First-principles data

formula & space group & method & result \\
\hline
KMnHP₃O₁₀ & P1̄ & HSE06 & computed least direct gap 3.15 eV \\
AgPbOBr & P4/nmm & HSE06 & computed least direct gap 1.19 eV; computed band gap with spin-orbit coupling 1.28 eV; computed least direct gap with spin-orbit coupling 1.28 eV \\
BiTiSbO₆ & P3̄1c & HSE06 & computed least direct gap 2.97 eV; computed band gap with spin-orbit coupling 2.80 eV; computed least direct gap with spin-orbit coupling 2.80 eV \\
RbNaTeO₄ & P6₃ & HSE06 & computed least direct gap 4.72 eV; computed band gap with spin-orbit coupling 4.64 eV; computed least direct gap with spin-orbit coupling 4.71 eV \\